[r²SCAN+rVV10] monoclinic (P21/c) ZrO2 with Y on 12.5% and Ti on 6.25% of cation sites and compensating vacancies on 3.12% of O sites, stress-free, one quasi-random Zr26Y4Ti2O62 cell: density = 5.605 g/cm³, effective polar phonon frequency = 330 cm-1
[r²SCAN+rVV10] wurtzite AlN with 8.33% Nd on the cation sublattice, stress-free, one quasi-random Al44Nd4N48 cell: density = 3.819 g/cm³, effective polar phonon frequency (perpendicular to c) = 616 cm-1, effective polar phonon frequency (along c) = 556 cm-1
[GGA-PBEsol] cubic NiSi2 in Fm-3m, random substitution of silicon by carbon, 12.1 per 100 lattice sites, or 18% of the Si sites (remark: the lattice partly rebuilt itself on relaxing; a cell changed shape, which a film might not allow; not fully relaxed): density = 4.89 g/cm³, volume change from the perfect crystal with as many sites (uncertain by 0.5 points or more) = -5.5 %
[r²SCAN+rVV10] gadolinium-doped Hf0.5Zr0.5O2 in the polar Pca2_1 phase, Gd on 6.25% of cation sites with compensating V_O on 1.56% of O sites, (111) film at +2% biaxial strain, one quasi-random Hf15Zr15Gd2O63 cell: density = 8.029 g/cm³, effective polar phonon frequency = 274 cm-1
[rev-vdW-DF2] solid Ga2(C2H7N2)2(Me)4 (C2H7N2 has SMILES CN(C)[NH-]), molecular crystal, space group P-1, 1 formula unit per primitive cell: density = 1.448 g/cm³, lowest optical phonon wavenumber at Γ = 44 cm-1
[r²SCAN+rVV10] wurtzite Al0.75Sc0.25N with Zn on 6.25% of the cation sites and compensating vacancies on 2.08% of the N sites, stress-free, one quasi-random Al33Sc12Zn3N47 cell: density = 3.464 g/cm³, effective polar phonon frequency (perpendicular to c) = 609 cm-1, effective polar phonon frequency (along c) = 520 cm-1
[GGA-PBEsol] NiSi in Pnma, randomly placed interstitial C atoms, 12.0 per 100 lattice sites, begun on the site that a learned potential chose (remark: the interstitials may not be on their most stable site; the lattice partly rebuilt itself on relaxing; a cell changed shape, which a film might not allow): density = 5.78 g/cm³, volume change from the perfect crystal with as many sites (uncertain by 0.5 points or more) = 8.9 %
[GGA-PBEsol] WSi2 in I4/mmm, randomly placed Ge atoms on Si sites, 3.2 per 100 lattice sites, or 5% of the Si sites: density = 10.1 g/cm³, volume change from the perfect crystal with as many sites (uncertain by 0.5 points or more) = 0.6 %
[r²SCAN+rVV10] wurtzite AlN with La on 8.33% of the cation sites, with the dopants filling whole columns along c, stress-free, Al44La4N48 cell: density = 3.769 g/cm³, effective polar phonon frequency (perpendicular to c) = 583 cm-1, effective polar phonon frequency (along c) = 566 cm-1
[r²SCAN+rVV10] wurtzite AlN with 25% Mg and 12.5% Ta on the cation sublattice, (0001) film at -2% biaxial strain, one quasi-random Al30Mg12Ta6N48 cell: density = 4.470 g/cm³, effective polar phonon frequency (perpendicular to c) = 632 cm-1, effective polar phonon frequency (along c) = 568 cm-1
[r²SCAN+rVV10] wurtzite AlN with B on 16.7% of the cation sites, (0001) film at -1% biaxial strain, one quasi-random Al40B8N48 cell: density = 3.377 g/cm³, effective polar phonon frequency (perpendicular to c) = 687 cm-1, effective polar phonon frequency (along c) = 612 cm-1
[r²SCAN+rVV10] bismuth-doped ZrO2 in the polar Pca2_1 phase, Bi on 12.5% of cation sites with compensating V_O on 3.12% of O sites, stress-free, one quasi-random Zr28Bi4O62 cell: density = 6.478 g/cm³, effective polar phonon frequency = 279 cm-1
[r²SCAN+rVV10] lanthanum-doped HfO2 in the polar Pca2_1 phase, La on 6.25% of cation sites with compensating V_O on 1.56% of O sites, (111) film at -3% biaxial strain, one quasi-random Hf30La2O63 cell: density = 10.496 g/cm³, effective polar phonon frequency = 304 cm-1
[r²SCAN+rVV10] lanthanum–cerium co-doped tetragonal ZrO2 (P42/nmc), on 12.5% and 6.25% of cation sites respectively, with 3.12% of O sites vacant as compensation, stress-free, one quasi-random Zr26La4Ce2O62 cell (remark: the tetragonal cell is distorted, and is tetragonal only on average): density = 6.181 g/cm³, effective polar phonon frequency = 242 cm-1
[r²SCAN+rVV10] wurtzite AlN with 16.7% Sb on the cation sublattice, stress-free, one quasi-random Al40Sb8N48 cell: density = 4.180 g/cm³, effective polar phonon frequency (perpendicular to c) = 460 cm-1, effective polar phonon frequency (along c) = 433 cm-1
[r²SCAN+rVV10] monoclinic ZrO2, space group P21/c, with Ti substituted on 6.25% of the cation sublattice, clamped to the polar phase's (001) plane at +1% biaxial strain, in its own lowest orientation, one quasi-random Zr30Ti2O64 cell: density = 5.741 g/cm³, effective polar phonon frequency = 330 cm-1
[r²SCAN+rVV10] cation–anion co-doped tetragonal HfO2 (P42/nmc) with Ta on 6.25% of cation sites and N on 3.12% of anion sites, stress-free, one quasi-random Hf30Ta2O62N2 cell (remark: the tetragonal cell is distorted, and is tetragonal only on average): density = 10.497 g/cm³, effective polar phonon frequency = 226 cm-1
[r²SCAN+rVV10] wurtzite AlN with Ti on 4.17% of the cation sites and C on 4.17% of the anion sites, stress-free, one quasi-random Al46Ti2C2N46 cell: density = 3.305 g/cm³, effective polar phonon frequency (perpendicular to c) = 673 cm-1, effective polar phonon frequency (along c) = 610 cm-1
[r²SCAN+rVV10] monoclinic P21/c ZrO2 with 6.25% cation-site Fe doping and 1.56% of O sites vacant for charge compensation, stress-free, one quasi-random Zr30Fe2O63 cell: density = 5.736 g/cm³, effective polar phonon frequency = 344 cm-1
[r²SCAN+rVV10] ZnS in the wurtzite structure, stress-free: density = 4.177 g/cm³, effective polar phonon frequency (perpendicular to c) = 281 cm-1, effective polar phonon frequency (along c) = 277 cm-1
[GGA-PBEsol] Al3Ir in P63/mmc, randomly placed Al atoms on Ir sites, 6.2 per 100 lattice sites, or 25% of the Ir sites (remark: the perfect host distorts too; the lattice partly rebuilt itself on relaxing; a cell changed shape, which a film might not allow): density = 6.11 g/cm³, volume change from the perfect crystal with as many sites (uncertain by 0.5 points or more) = 3.5 %
[GGA-PBEsol] hexagonal Pd2Si in P-62m, random substitution of palladium by silicon, 12.2 per 100 lattice sites, or 18% of the Pd sites (remark: the lattice partly rebuilt itself on relaxing; a cell changed shape, which a film might not allow): density = 8.19 g/cm³, volume change from the perfect crystal with as many sites (uncertain by 0.5 points or more) = 3.4 %
[rev-vdW-DF2] solid Zr(C13H14Si)(NMe2)2 (C13H14Si has SMILES c1c[cH-]c([Si]2(c3cc[cH-]c3)CCC2)c1), molecular crystal, space group P-1, 2 formula units per primitive cell: density = 1.480 g/cm³
[GGA-PBEsol] tetragonal ZrAl3 in I4/mmm, chemical (antisite) disorder, D023 structure, long-range order parameter 0.74, where 1 is ordered and 0 random: density = 4.10 g/cm³, volume change from the perfect crystal with as many sites (uncertain by 0.5 points or more) = 2.1 %